Calculated properties

* As8Ni8VZr7 (Pm), no spin: r²SCAN E_form -0.88 eV/atom